DFT results

Crystal	Symmetry	System	Theory	Remark	Result
AsP	-	Pb incorporated on the As sublattice in a sheet, 1 in every 16 substituted	GGA-PBEsol	-	substitution energy E_sub 1.10 eV
IrCoSi	P4/nmm, No. 129	Ag incorporated on the Ir sublattice, 1 in every 8 substituted	HLE17	doubtful: a missing or small moment may come from starting with too little spin, or none	density of states within about 0.4 eV of the Fermi energy 0.981 states/eV per atom
Ti3Cr3CN5	P3m1, No. 156	neutral Cr vacancy (site 1 of 3), 48-site supercell	GGA-PBEsol	not the ground state; doubtful	density of states within about 0.4 eV of the Fermi energy 0.527 states/eV per atom; spin polarization P close to the Fermi level 23.81 %; total spin moment per cell 14.67 Bohr magnetons; max. atomic spin moment ms 2.111 Bohr magnetons
Ga8Al3	C2/m, No. 12	(1 0 0) face, film 12.8 angstroms in thickness	PBEsol+SOC	-	WF 4.33 eV
ScRh6Ga5	C2/m, No. 12	-	r²SCAN	-	lattice parameter a 4.284 angstrom; unit-cell edge length b 12.83 angstrom; c-axis lattice parameter 6.080 angstrom
Pb3SnSe4	-	(110)-cut slab, film thickness ~12 Å, {100}-oriented with respect to the parent cubic axes, Cd in place of the outermost Sn	GGA-PBEsol	-	average nearest-neighbour interatomic distance 2.832 angstrom; thickness between the outermost atoms 9.158 angstrom; first-neighbor distance from a substitutional site to the film's host atoms 2.679 angstrom
Ta3Bi2S6	P63/mcm, No. 193	Mo incorporated on the Bi sublattice, 1 in every 8 substituted	GGA-PBEsol	-	spin polarization P close to the Fermi level 6.22 %
CoPtPdNi	I-4m2, No. 119	(1 0 0) face, film 7.5 angstroms in thickness	SOGGA	-	theoretical band gap 0.00 eV
ordered Hf0.5Ti0.5S2	-	free-standing 2D crystal	HSE06	-	ionization energy 6.69 eV
Ni2AgIn	P-6m2, No. 187	Mg incorporated on the In sublattice (9-fold site), 1 in every 9 substituted	r²SCAN	-	density of states within about 0.4 eV of the Fermi energy 0.911 states/eV per atom
NbCo	Pnma	(010) surface, 5.9 Å film	r²SCAN	-	density of states within about 0.2 eV of the Fermi energy 0.998 states/eV per atom
VRh4Pt4	I4/mmm, No. 139	(1 0 0) face, film 8.1 angstroms in thickness	GGA-PBEsol	-	density of states within about 0.2 eV of the Fermi energy 1.204 states/eV per atom